Calculated properties

Task: estimate the r2SCAN + T-matrix and Boltzmann transport result for an In substitutional on C (In_{C}) in 3C-SiC (+1 charge state with 2 unpaired e⁻, excluding scattering by free carriers) (remark: this method missed its lab check on dopants that give free carriers; the defect's scattering is probably a little low; leaves out scattering by the defect's spin or reorientation; may not be converged in the phonon mesh; rough, as its electronic state depends on the k-points).
Answer: defect concentration for a 10% reduction in lattice thermal conductivity at 300 K 1.3e+18 per cm³ and defect concentration for a 50% reduction in lattice thermal conductivity at 300 K 2.4e+19 per cm³

Q: What does HSE06 (partly with r2SCAN force constants) + T-matrix and Boltzmann transport give for Y on Zn's site in ZnInGaO4 in R3m (ordered model, charge +1, no free-carrier scattering, averaged over directions) (remark: the same calculation in r2SCAN missed its lab check on dopants that give free carriers; the defect's scattering is probably a little low; the real, disordered material conducts heat much less well)?
A: The defect concentration for a 50% reduction in lattice thermal conductivity at 300 K is 9.5e+20 per cm³.

Q: What does r2SCAN + T-matrix and Boltzmann transport give for the Ta interstitial (Taᵢ) in wurtzite GaN in P6₃mc, No. 186 (+3 charge state, excluding phonon scattering by free carriers, isotropic average) (remark: this method missed its lab check on dopants that give free carriers; the defect's scattering is probably a little low)?
A: The defect concentration for a 10% reduction in lattice thermal conductivity at 300 K is 1.1e+18 per cm³ and the defect concentration for a 50% reduction in lattice thermal conductivity at 300 K is 1.7e+19 per cm³.